Computed values

| formula | symmetry | system | theory | remark | p-projected spin magnetization within the atom's PAW sphere [electrons] |
|---|---|---|---|---|---|
| B1 magnesium oxide | - | pair made of Li replacing Mg and Na replacing Mg (Li_Mg–Na_Mg), charge 0, spin 1, about C2v symmetry, nucleus: O with 4 Mg at 2.03 to 2.15 Å and 1 Na at 2.27 Å, with the most spin, mean of 2 alike | hybrid DFT (HSE06) | HSE06, which gave the structure, may spread the hole too far | 0.581 |
| baddeleyite (zirconia) | - | pair made of Ga replacing Zr and a vacant O site (Ga_Zr–Va_O), charge +2, spin 1/2, on the O site with 3 Zr at a mean 2.09 Å, about C1 symmetry, nucleus: O with 1 Ga at 1.97 Å and 2 Zr at 2.18 to 2.68 Å, with the most spin | hybrid DFT (HSE06) | - | 0.688 |
| wurtzite aluminum nitride | P6_3mc | Pt replacing Al (Pt_Al), charge +2, spin 1/2, about Cs symmetry, nucleus: N with 3 Al at 1.94 to 1.95 Å and 1 Pt at 1.97 Å, 1.97 Å from the atom with the most spin | hybrid DFT (HSE06) | - | 0.047 |
| α-Al2O3 | R-3c | Ca on Al's site next to Zn on Al's site, charge -1, spin 1/2, about C1 symmetry, nucleus: O with 2 Al at 1.84 to 1.90 Å, 1 Zn at 2.04 Å and 1 Ca at 2.12 Å, 2.2 Å from the atom with the most spin | hybrid DFT (HSE06) | - | 0.366 |